DFT results

beta-N4Si3, pair made of a phosphorus-for-silicon substitution and a titanium-for-silicon substitution, energetically preferred configuration in each charge state / HSE06 (remark: the supercell may bias an open shell's anisotropy; not checked against measurements) / Fermi level above EV at which the stable charge state changes between +1 and 0, for a hydrostatic volume change of -1.5% 2.895 eV / Fermi level above EV at which the stable charge state changes between +1 and 0, for a hydrostatic volume change of +1.5% 2.783 eV / defect level E(+1/0) − Ev, (001) biaxial strain of -2% 2.900 eV / defect level E(+1/0) − Ev, (001) biaxial strain of +2% 2.765 eV / (+1/0) charge transition level above the VBM at -1% strain under uniaxial stress along [100], most favorable defect orientation 2.830 eV / (+1/0) charge transition level above the VBM at +1% strain under uniaxial stress along [100], most favorable defect orientation 2.813 eV
reaction Si3H8* → SiH3SiH2* + SiH3* on Si-terminated PtSi(011) (axes b < a < c) precovered with 15.8 Si per nm², surface cell area 1.58 nm² / harmonic transition-state theory on optB88-vdW//rev-vdW-DF2 (remark: the same calculation in rev-vdW-DF2 missed its lab check on clean surfaces' barriers; the search may have missed a lower arrangement of the layer) / log10 kf(200 °C) in s⁻¹ 1.5 / log10 kf(300 °C) in s⁻¹ 3.4 / log10 kf(400 °C) in s⁻¹ 4.7 / log10 γ at 300 °C, γ = reaction probability per gas-surface collision -7.5
beta-Ga2O3 [C2/m, no. 12], pair made of a magnesium-for-gallium substitution and a zinc-for-gallium substitution, energetically preferred configuration in each charge state / DD-r2SCAN (remark: not checked against measurements) / relaxation volume ΔV_rel of the -1 charge state, Fermi energy at the valence band edge 6.7 Å^3 / relaxation volume at charge -1, Fermi level at the bottom of the conduction band -0.5 Å^3
Cu [Fm-3m, no. 225], Ni_Cu–P_Cu defect pair, 108-site supercell, pair separation 2.29 Å, lattice-site separation 2.53 Å, 4 common host neighbors / RPBE on rescaled r2SCAN geometries (remark: the same calculation in r2SCAN missed its lab check on indium's pairs in Cu and Ag) / binding energy Eb (positive values indicate an attractive interaction) 0.133 eV
ordered AlSb0.75As0.25 [P-43m, no. 215], germanium-for-antimony substitution, ordered alloy / DD-RSH-CAM (remark: this method missed its lab check) / maximum stable charge state 0.00 e / lowest stable defect charge state -1 e
extra F atom at an interstitial site near the amorphous Al2O3/amorphous InGaZnO4 interface, 6.3 Å inward from interface 2 in amorphous InGaZnO4, bonded to 2 In at q = +1 and to 2 In + 1 Zn at q = -1 / HSE06 (remark: one site in one model; the defect moves or rebonds away from this site; its depth differs with its charge) / total spin magnetisation in charge state -1 0.00 μ_B / shortest bond distance from the F atom, to a neighbouring In, charge state -1 2.149 Å / partial charge of the fluorine atom from intrinsic atomic orbitals, charge state -1 -0.59 e
reaction Ru(CH2CHCHCH2)(PhEt)* + O* → Ru(PhEt)* + CH2CHCHCH2O* on Ru(0001) precovered with 5.0 O per nm², 1.59 nm² cell, PhEt: ethylbenzene / harmonic transition-state theory on rev-vdW-DF2 (remark: this method missed its lab check on clean surfaces' barriers; a pose with a barely broken bond is lower; an adsorbed state may be short-lived; the barrier may be far too high, as the path may not begin at the reactant's lowest pose; only an estimate, as no saddle converged; may be too fast, as any rise to the separated fragments isn't counted) / base-10 logarithm of the per-site forward rate constant in s⁻¹ at 200 °C and unit coverages -8.1 / base-10 logarithm of the per-site forward rate constant in s⁻¹ at 300 °C and unit coverages -4.2 / base-10 logarithm of the per-site forward rate constant in s⁻¹ at 400 °C and unit coverages -1.5
indium gallium oxide (amorphous, 1 In per 2 Ga), O atom (bonded to 1 In and 2 Ga; 3.06 Å from the defect) at an O vacancy holding one H (charge -1; as H on metal; the missing O was bonded to 2 In and 1 Ga; nearest metals In at 1.6 Å, Ga at 1.8 Å, In at 2.5 Å, Ga at 3.1 Å and Ga at 3.3 Å) / r2SCAN (remark: such values missed their lab check; a learned potential made the glass; metals trap two of the electrons, and in HSE06 such forms are almost never as stable as charge +1) / ¹⁷O quadrupolar coupling constant C_Q 5.45 MHz / EFG asymmetry parameter η 0.31
polar o-HfO2 with 6.25% of the cations replaced by Nd and 1.56% of the O sites left vacant as compensation, (111) film, 0% biaxial strain, Hf30Nd2O63 SQS cell, homogeneous polarization switching via the tetragonal phase / r2SCAN+rVV10 (remark: the tetragonal structure is distorted) / average anion displacement relative to the cations 0.535 Å / path-averaged dynamical charge of the anion -1.94 e
Ir(hfac)(CO)2* → Ir(hfac)(CO)* + CO* on Ir(211) at 4.4 Al per nm² precoverage, 1.82 nm² cell, hfac: hexafluoroacetylacetonate / harmonic transition-state theory on r2SCAN+rVV10//rev-vdW-DF2 (remark: the same calculation in rev-vdW-DF2 missed its lab check on clean surfaces' barriers; it may split as it lands; may be too fast, as any rise to the separated fragments isn't counted) / log10 kf(200 °C) in s⁻¹ 9.7 / log10 kf(300 °C) in s⁻¹ 10.3 / log10 kf(400 °C) in s⁻¹ 10.8
a free-standing (100) film of 6 cation layers cut from polar orthorhombic (Pca21) ZrO2, polar axis c, 1×2 cell, bare, doped with 2 Sc for Zr and 1 O vacancy per 51 Å² cell, dopants in the second cation layer / r2SCAN on r2SCAN+rVV10 geometries (remark: the same calculation in r2SCAN+rVV10 missed its lab check; includes a move of the O vacancy to the surface; includes a rearrangement of a face with the dopants in the middle) / segregation energy relative to the film midplane, with E_seg < 0 meaning segregation is favourable -0.131 eV per Sc
indium gallium oxide (amorphous, 1 In per 5 Ga), O atom (bonded to 2 In and 2 Ga; 2.69 Å from the defect) at an O vacancy holding two H (charge +2; as one H on metal and a hydroxyl; the missing O was bonded to 3 Ga; nearest metals Ga at 1.9 Å, Ga at 2.2 Å, Ga at 2.3 Å, In at 3.5 Å and Ga at 3.7 Å) / r2SCAN (remark: not checked against measurements; a learned potential made the glass; without the cell's charged background, about 0.2 eV higher per unit of positive charge; with the core hole its sign may differ) / initial-state O 1s binding energy relative to the average for oxygen in the defect-free film 0.73 eV / O 1s binding energy shift without final-state effects, relative to the same atom in the absence of the defect 0.10 eV
a bilayer of α-In2Se3-type Al2Se3 (fourfold side up) on α-In2Se3-type Al2Se3 (fourfold side down) midway between AbBcA BaCcB and AbBcA CbAaC stacking, sites lettered from the bottom, anions in capitals / r2SCAN+rVV10 (remark: not checked against measurements) / stacking energy ΔE_stack relative to the AbBcA BaCcB registry 13.83 meV per unit cell / interlayer spacing d (between the facing atomic planes) 3.446 Å
low-density a-InGaZnO4 (ρ = 4.75 g/cm³), O atom (bonded to 1 In and 2 Zn; 2.72 Å from the defect) at an O vacancy with one H 4.1 Å away (charge +1; as H on metal; the missing O was bonded to 2 Ga and 1 Zn; the metals nearest to the vacant site are Zn at 2.0 Å, Ga at 2.5 Å, Ga at 3.3 Å, In at 3.6 Å and In at 3.7 Å) / LAK on r2SCAN geometries (remark: such values missed their lab check; a learned potential made the glass; includes a lasting rearrangement of the glass) / ¹⁷O quadrupolar coupling constant C_Q 4.88 MHz
hydroxylated monoclinic HfO2(-111), with 2.3 terminal OH, 2.3 bridging OH and 2.3 H2O per nm², F atom (in C4F5; bonded to C; F-C 1.36 Å; one of 3 alike) of reacted hexafluorobutadiene (split into F (on Hf) and C4F5 (on O)), coverage 0.76 per nm² / r2SCAN+rVV10 (remark: other products may be lower) / vertical distance above the highest heavy atom of the adsorbate-free surface 2.8 Å
gas-phase protolytic ligand exchange between Al(CH3)3 and CH3C(O)OH forming Al(CH3C(O)O)(CH3)2 and CH4 / ωB97X-D3(BJ) / d(Al–O) of the new bond in the first product 1.92 Å / Al-O Mayer BO (bond formed, product 1) 1.21 / q_Al (Hirshfeld, product 1) 0.55 e / H-C bond length in the second product (bond formed by the reaction) 1.10 Å / BO_Mayer(H–C) of the new bond in product 2 1.00
CMo [P-6m2, no. 187], vacancy-mediated palladium diffusion, Mo-substitutional, in a pair with V_Mo, rich limits at Δμi = 0 or zero vacancy formation energy, whichever is reached first, without other compounds / optB86b-vdW on r2SCAN geometries (remark: the same calculation in r2SCAN missed its lab check; diffusion in real samples may be far faster) / activation energy of diffusion with equilibrium vacancies, Mo-rich 8.66 eV / activation energy of diffusion with equilibrium vacancies, C-rich 8.21 eV
reaction of adsorbed MoCl4 with adsorbed Si to form adsorbed MoCl3 and adsorbed SiCl on the Si-terminated (110) facet of Mo5Si3 / r2SCAN+rVV10//rev-vdW-DF2 (remark: the same calculation in rev-vdW-DF2 missed its lab check; a bond is so stretched that an adsorbate may be little more than its pieces; the barrier may be far too high, as the path may not begin at the reactant's lowest pose; the path may not begin at the reactant's pose) / transition-state energy relative to the separately adsorbed reactants 0.94 eV
O vacancy with added 2 F near the interface of SiO2 on Si(001) (model 2), d_int = 1.4 Å (in a-SiO2, from interface #1) / HSE06 (remark: one site in one model; shallow levels aren't counted) / equilibrium charge state for any Fermi level position in the Si gap 0.00 e
gallium zinc oxide (amorphous, 1 Ga per 2 Zn), O atom (bonded to 4 Zn; 2.97 Å from the defect) at interstitial H (charge -1; as H on metal; nearest metals Zn at 1.7 Å, Zn at 1.8 Å, Zn at 1.9 Å, Zn at 2.6 Å and Zn at 3.3 Å) / HSE06 on r2SCAN geometries (remark: such values missed their lab check; a learned potential made the glass; usually not the lowest form at this charge) / ¹⁷O quadrupolar coupling constant C_Q 3.69 MHz
Zr substituting for one Ru atom in the top layer of the Al/Ru-terminated RuAl(110) surface / rev-vdW-DF2 (remark: this method missed its lab check on pure metals) / substitution energy of Zr for Ru relative to bulk Zr and bulk Ru -0.77 eV / impurity segregation energy, E(this site) − E(same site type 4.2 Å deep) -1.09 eV
diffusion of the pair of substitutional Zn and a vacancy on Ni sites along the Σ3 (111)[1-10] symmetric tilt grain boundary in CsCl-type NiAl / RPBE (remark: not checked against measurements; a lower path may exist) / migration energy along [1-10] 2.26 eV / migration energy along [11-2] 2.26 eV / lowest-direction migration energy relative to bulk -0.15 eV / migration barrier in the easiest direction minus the bulk's, plus the segregation energy -0.80 eV
gallium zinc oxide (amorphous, 1 Ga per 5 Zn), O atom (bonded to 4 Zn; 2.57 Å from the defect) at an O vacancy holding two H (charge +2; as one H on metal and a hydroxyl; the missing O was bonded to 4 Zn; nearest metals Zn at 1.9 Å, Zn at 1.9 Å, Zn at 2.3 Å, Zn at 2.9 Å and Zn at 3.1 Å) / HSE06 on r2SCAN geometries (remark: such values missed their lab check; a learned potential made the glass) / ¹⁷O quadrupolar coupling constant C_Q 2.96 MHz
wurtzite OZn, chromium-for-zinc substitution, q = +2, S = 2/2, without phonon–carrier scattering, n_def = 1×10²⁰ cm⁻³ / r2SCAN + T-matrix and Boltzmann transport (remark: this method missed its lab check on dopants that give free carriers; the defect's scattering is probably a little low; leaves out scattering by the defect's spin or reorientation; the longest shear waves are probably too slow) / avg. phonon-defect relaxation rate 1/τ_def (f = 0.5 THz) 0.024 ns⁻¹ / avg. phonon-defect relaxation rate 1/τ_def (f = 1 THz) 0.28 ns⁻¹